DFT results

formula; space group; case; functional; average nearest-neighbor distance [Å]; geometric slab thickness excluding atomic radii [Å]; minimum interatomic distance [Å]
rhombohedral Br1 Cd1 N1 Zn1; R3m; (11-20) surface plane, 5.2 Å film; PBE; 2.107; 8.359; 1.886